Calculated properties

LAK on r2SCAN geometries run on amorphous In-Ga oxide (In:Ga = 1:2), O atom (bonded to 2 In and 2 Ga; 3.54 Å from the defect) at an O vacancy with one H 2.7 Å away (charge -1; as H on metal; the missing O was bonded to 1 In and 2 Ga; the metals nearest to the vacant site are Ga at 0.8 Å, In at 2.3 Å, Ga at 2.8 Å, Ga at 3.2 Å and Ga at 3.5 Å) (remark: such values missed their lab check; a learned potential made the glass; metals trap two of the electrons, and in HSE06 such forms are almost never as stable as charge +1) finished: C_Q(¹⁷O) = -2.13 MHz
HSE06 on r2SCAN geometries run on amorphous In-Ga-Zn-O (In:Ga:Zn = 1:1:2), O atom (bonded to 2 In, 1 Ga and 1 Zn; 3.20 Å from the defect) at an O vacancy with one H 4.3 Å away (charge -1; as H on metal; the missing O was bonded to 2 In and 2 Zn; the metals nearest to the vacant site are In at 1.7 Å, Zn at 1.9 Å, Zn at 2.0 Å, Zn at 2.6 Å and Zn at 3.3 Å) (remark: such values missed their lab check; a learned potential made the glass; it may ionize in a larger cell; metals trap two of the electrons, and in HSE06 such forms are almost never as stable as charge +1; includes a lasting rearrangement of the glass) finished: C_Q(¹⁷O) = 2.35 MHz
r2SCAN+rVV10 on rev-vdW-DF2 geometries run on bare tetragonal SrTiO3(001), TiO2-ended, ordered monolayer of the sulfonic acid C4H10O3S (R-SO3H → RSO3* + H*, R = butyl, H* on a surface anion), 2.2 molecules per nm², 2 per cell (remark: this kind of calculation missed its lab check; such changes were mostly too negative) finished: work function shift ΔΦ on coating (vacuum-level step, excluding band bending) = -0.04 eV
LAK ΔSCF on r2SCAN geometries run on amorphous InGaZnO4 (cooled at 3 K/ps), Zn atom (neighbours O at 1.92, 1.93, 2.01 and 2.04 Å; nearest metal Ga at 2.83 Å), defect-free, quenched sample 6 (remark: not checked against measurements; a learned potential made the glass) finished: core-electron binding energy shift ΔCEBE of Zn 2p from the Zn mean in the defect-free film = -0.21 eV
ωB97M-V//ωB97X-D3(BJ) run on gas-phase dissociation AlMe2(iPr-amd)⁻ → AlMe(iPr-amd) + CH3⁻, iPr-amd: N,N'-diisopropylacetamidinato (remark: not checked against measurements; the ion is at best metastable; a dipole-bound anion wouldn't show in this basis) finished: energy change on dissociation at 0 K = 3.11 eV
r2SCAN on HSE06 geometries run on cubic diamond (carbon), niobium on a lattice site, charge -1, spin 1, about Td symmetry finished: total spin-up minus spin-down population of the C atoms = 0.80 electrons, total spin-up minus spin-down population of the Nb atoms = 1.20 electrons
r2SCAN ΔSCF run on amorphous In-Ga-Zn oxide (In:Ga:Zn = 5:1:6), Zn atom (neighbours O at 1.91, 1.95 and 2.04 Å; H at 1.60 Å; nearest metal In at 2.86 Å; 1.6 Å from the defect) at an O vacancy holding one H (charge -1; as H on metal; the missing O was bonded to 3 In and 1 Zn; nearest metals Zn at 1.7 Å, In at 1.9 Å, In at 2.7 Å, Zn at 3.1 Å and In at 3.2 Å) (remark: not checked against measurements; a learned potential made the glass; metals trap two of the electrons, and in HSE06 such forms are almost never as stable as charge +1; without the cell's charged background, about 0.2 eV higher per unit of positive charge) finished: core-electron binding energy shift ΔCEBE of Zn 2p from the Zn mean in the defect-free film = 0.45 eV
r²SCAN run on trigonal intermetallic Ni₂Al₃ [P3̄m1], D513 structure, in tension along [2-1-10], other stresses relaxed (remark: not checked against measurements; approximate; only a few wavevectors were tested) finished: σ_true at first loss of stability (by phonon softening) = 25.0 GPa, nominal tensile strain at the onset of instability = 15.6 %
PBEsol ΔSCF on r2SCAN geometries run on zinc-blende indium phosphide, antisite phosphorus on the indium sublattice complexed with substitutional carbon on the phosphorus site, charge -1, atom: C with 1 P at 1.73 Å and 3 In at 2.32 Å, part of the defect (remark: such values missed their lab check; one k-point can split like atoms by about 0.3 eV) finished: ΔE_B(C 1s) relative to C_P (q = -1) = 0.38 eV
r²SCAN run on V_O + 2H defect close to the HfO₂/Si(001) interface, 1.1 Å into the amorphous HfO2 from interface 1, the upper (001) face of Si against HfO2 (remark: one site in one model; not checked against measurements) finished: total binding energy with respect to 2 isolated H atoms (positive = stable), with the charge state held at 0 = 4.78 eV, energy to remove 2 H atoms to the free-atom limit, Fermi level at the top of the Si valence band = 6.09 eV, energy released on binding 2 free H atoms, E_F at mid-gap of Si = 5.33 eV, binding energy w.r.t. 2 gas-phase H atoms (positive when bound), Fermi level at the conduction band edge of Si = 4.78 eV
TASK run on interstitial hydrogen near the interface of a HfO₂/SiO₂ stack on Si₀.₇₅Ge₀.₂₅(001) strained to the Si lattice, 0.6 Å into the amorphous SiO2 from interface 4, the lower (001) face of Si0.75Ge0.25 against SiO2, bonded to 2 Si at charge +1, bonded to 1 Si at charge -1 (remark: one site in one model; its depth differs with its charge; the same calculation in HSE06 missed its lab check) finished: defect effective U parameter centered on charge state 0 = 0.90 eV
HSE run on O vacancy close to the SiO₂/Si₀.₇₅Ge₀.₂₅(001) interface, with unstrained Si₀.₇₅Ge₀.₂₅, 3.1 Å into the amorphous SiO2 from interface 1, at a site bonded to 2 Si (remark: one site in one model) finished: total spin moment in charge state 0 = 0.00 μB, d_min(Si–Si) across the vacancy, q = 0 = 2.47 Å
HSE run on CuAu-I ordered InGaAs₂ [P4̄m2], substitutional silver on the gallium site, net spin 1 μB at charge -1 and 0 μB at charge -2 (remark: such values missed their lab check) finished: energy released on relaxing charge state -1 from the equilibrium geometry of charge state -2 to its own = 0.09 eV, HR factor, q = -1, starting at the q = -2 geometry = 7.0, effective phonon frequency ħΩ for charge state -1 in the -1/-2 configuration coordinate diagram = 11 meV, energy released on relaxing charge state -2 from the equilibrium geometry of charge state -1 to its own = 0.09 eV, HR factor, q = -2, starting at the q = -1 geometry = 7.3, effective phonon frequency ħΩ for charge state -2 in the -1/-2 configuration coordinate diagram = 11 meV
r2SCAN+rVV10 run on Mo(CO)6 adsorbed on fluorinated bixbyite In2O3(111), with 3.4 bridging F per nm², coverage 0.56 per nm², intact finished: surface deformation energy = 0.03 eV, adsorbate strain energy (distortion/interaction analysis) = 0.05 eV, interaction energy of the deformed adsorbate and surface = -0.79 eV, E_c^nl contribution to E_ads = -0.45 eV
r²SCAN run on zinc and germanium co-doped zinc blende GaN, 8.33 at.% Zn and 8.33 at.% Ge on the cation sublattice, stress-free, one quasi-random Ga40Zn4Ge4N48 cell (remark: not checked against measurements) finished: a = 4.501 Å
binary-encounter-Bethe (BEB) theory on G0W0 levels//ωB97X-D3(BJ) run on gaseous BCl2(OtBu), name: (tert-butoxy)dichloroborane (remark: not checked against measurements) finished: incident electron energy at maximum ionization cross section = 75 eV
DD-PBE0 on HSE06 geometries run on wurtzite aluminum nitride [P6₃mc], substitutional scandium on the aluminum site complexed with substitutional calcium on the aluminum site, charge 0, spin 1/2, about C1 symmetry, nucleus: Sc with 5 N at 2.01 to 2.88 Å, part of the defect, 4.0 Å from the atom with the most spin finished: Voronoi atomic spin population ρ = 0.001 electrons
HSE run on alpha-arsenic triselenide, substitutional bismuth on the selenium site, on the 4e site with 2 As neighbours at a mean 2.45 Å (remark: not checked against measurements) finished: zero-phonon energy for hole capture at a centre of charge -1 = 1.16 eV, lattice relaxation energy for hole capture by the -1 charge state = 0.14 eV, mean phonon energy E_ph for capture of a hole by the -1 charge state = 21 meV, Huang–Rhys factor (lower bound) for hole capture in the -1 charge state = 6.5, classical activation barrier to radiationless hole capture at a centre of charge -1 = 1.93 eV, peak photon energy emitted if hole capture by the -1 charge state is radiative = 1.02 eV
HSE06 on r2SCAN geometries run on amorphous In-Ga-Zn-O (In:Ga:Zn = 2:1:1), O atom (bonded to 2 Ga and 2 Zn; 2.30 Å from the defect) at an O vacancy with one H 2.9 Å away (charge -1; as H on metal; the missing O was bonded to 2 In, 1 Ga and 1 Zn; the metals nearest to the vacant site are Ga at 1.6 Å, In at 1.9 Å, Zn at 2.3 Å, In at 2.3 Å and Zn at 3.0 Å) (remark: such values missed their lab check; a learned potential made the glass; it may ionize in a larger cell; metals trap two of the electrons, and in HSE06 such forms are almost never as stable as charge +1) finished: C_Q(¹⁷O) = 2.02 MHz
r²SCAN run on amorphous In-Zn oxide (In:Zn = 1:1), O atom (bonded to 4 In; 3.36 Å from the defect) at an O vacancy holding two H (charge +2; as one H on metal and a hydroxyl; the missing O was bonded to 2 In and 2 Zn; nearest metals Zn at 1.9 Å, In at 2.1 Å, Zn at 2.6 Å, In at 3.0 Å and In at 3.6 Å) (remark: such values missed their lab check; a learned potential made the glass) finished: C_Q(¹⁷O) = -2.41 MHz, η (EFG) = 0.43
rev-vdW-DF2 run on NH₂ on Mo(110) in the presence of preadsorbed acac (1.7 ligands/nm²), 1.75 nm² cell, acac: acetylacetonate (remark: the search may have missed a lower arrangement of the layer) finished: smallest bond length between N of the adsorbate and Mo of the surface = 2.17 Å, max. N-H bond length (adsorbate) = 1.03 Å
ωB97M-V//ωB97X-D3(BJ) run on the gas-phase protolysis Ta(NH2)Cl4 + NH3 → Ta(NH2)2Cl3 + HCl (remark: this method missed its lab check on transition metals' reaction enthalpies) finished: molar reaction enthalpy Δ_rH at T = 298 K = 38.8 kJ/mol, Gibbs free energy of reaction at 100 °C and 1 bar = 38.9 kJ/mol, Gibbs free energy of reaction at 200 °C and 1 bar = 38.4 kJ/mol, Gibbs free energy of reaction at 300 °C and 1 bar = 37.7 kJ/mol, Gibbs free energy of reaction at 400 °C and 1 bar = 36.7 kJ/mol
PBE0-D4//rev-vdW-DF2 run on solid Y(thd)3(bipy), molecular crystal, space group P-1, 2 formula units per primitive cell, hypothetical packing copied from the Dy analogue (remark: the same calculation in rev-vdW-DF2 missed its lab check on differences between like compounds; melting and decomposition are ignored; this method overstates metal-organics' vapor pressures, on average over tenfold) finished: log₁₀(P_sat/Pa) at 25 °C = -6.8, log₁₀(P_sat/Pa) at 175 °C = 3.1, log₁₀(P_sat/Pa) at 225 °C = 5.1, log₁₀(P_sat/Pa) at 275 °C = 6.6, T_sub(P_vap = 1 Torr) = 427 K
r2SCAN-D4/SMD//B3LYP-D4 run on Ti-O bond breaking by HF(aq) in TiO₂ modeled as a Ti(OH)₃-OTi(OH)₃ cluster, 3 further explicit waters, etchant at 1 mol/L, a path on which the metal first binds the new group (remark: this method missed its lab check; includes the metal's uptake of water; the metal may hold too few waters; forms with a further bridge, which can be much lower, were left out) finished: ΔG_RC relative to isolated reactants (T = 25 °C) = -12.4 kJ/mol, activation free energy ΔG‡ from the isolated reactants to TS1 at 25 °C (H transfer with formation of the Ti-F bond) = 0.2 kJ/mol, ΔG(INT) relative to isolated reactants (bond unbroken, new metal-bound group other than H₂O, T = 25 °C) = -44.5 kJ/mol, ΔG(isolated reactants → transition state 2) for cleavage of the Ti–O bond at 25 °C = 10.1 kJ/mol, G(product complex) − G(separated reactants) at 25 °C = -1.7 kJ/mol